DFT results

When Ru2NiAl3 in P4/mmm (-1.6% uniaxial strain along [001]) is calculated with r2SCAN, the average lateral strain is 0.489 %. We ran r2SCAN on tetragonal YC2 in I4/mmm, #139 (+1% uniaxial strain along [110]) and found that its average lateral strain is -0.139 %. When CdSc2SnO6 in R3 (-0.5% uniaxial strain along [0001]) is calculated with r2SCAN, the average lateral strain is 0.127 %. When beta-GaSe (-1% uniaxial strain along [0001]) is calculated with HSE06+D3, the average lateral strain is 0.013 %. When CsLaSn2O6 in P4/mmm, #123 (-1.5% uniaxial strain along [001]) is calculated with r2SCAN, the average lateral strain is 0.384 %. We ran PBEsol on MgPbSSe in R3m, #160 (+1.2% uniaxial strain along [0001]) and found that its average lateral strain is -0.388 %. When Sc4Co2NiZn in R-3m, #166 (+1.5% uniaxial strain along [1-100]) is calculated with r2SCAN, the average lateral strain is -0.459 %. When K2FeRuO6 in R3m (-1% uniaxial strain along [0001]) is calculated with r2SCAN, the average lateral strain is 0.089 %. When CoSc2O in R-3m, #166 (-3% uniaxial strain along [0001]) is calculated with r2SCAN, the average lateral strain is 0.852 %. We ran r2SCAN on Y2Cu4As5 in I4/mmm, #139 (+0.8% uniaxial strain along [110]) and found that its average lateral strain is -0.256 %. When ordered In0.75Ga0.25Sb in I-42m, #121 (+1% uniaxial strain along [110]) is calculated with r2SCAN, the average lateral strain is -0.244 %. We ran r2SCAN on RhAu8 in I4/mmm (+3% uniaxial strain along [001]) and found that its average lateral strain is -1.252 %.